Crystal & Symmetry & Case & Functional & Remark & Result & measured \\
\hline
CuPt-type AlInP$_2$ & - & - & PW91 & - & direction-averaged hole mass m$_h$ (harmonic mean) 0.257 m₀ & - \\
Si$_5$Ge$_7$ & C2 & - & GFN1-xTB (tight binding) & - & K$_0$ 61 GPa & - \\
Mg$_2$HgSeTe$_2$ & P3m1 & +2.4% (0001) biaxial strain & PBE+D3(BJ) & - & total energy per atom referenced to zero strain 7.606 meV per atom; mean in-plane normal stress in the tension-positive convention 1.587 GPa & - \\
FeCl2 & Fm-3m & - & rev-vdW-DF2 & not the ground state & formation energy per atom -0.46 eV atom⁻¹ & FeCl2 (R-3m): formation enthalpy = -342.67 kJ/mol, or -1.1838 eV/atom (298 K) \\
HgBa2Ca2Cu3O8 & P4/mmm & +2.4% uniaxial strain along [100] & GGA-PBEsol & - & total energy per atom referenced to zero strain 3.614 meV per atom; axial stress under uniaxial loading (tensile positive) 3.468 GPa & - \\
MgCu2-type Al$_2$Ca & - & - & GGA-PBEsol & - & formation energy per atom -0.34 eV atom⁻¹ & formation enthalpy = -100 kJ/mol \\
Sb$_2$SeTe$_2$ & - & 2D slab, biaxially strained in plane by +1.6% & HSE06@PBE & doubtful & ionization potential 5.18 eV & - \\
InSc$_2$YN$_4$ & I-4m2 & - & LDA & - & C$_{13}$ 116.4 GPa; C$_{33}$ 367.3 GPa; C$_{44}$ 138.0 GPa; Poisson's ratio (Voigt–Reuss–Hill average) 0.227; speed of sound (longitudinal, polycrystalline) 7.909 km s⁻¹; speed of sound (shear waves, polycrystal) 4.703 km s⁻¹ & - \\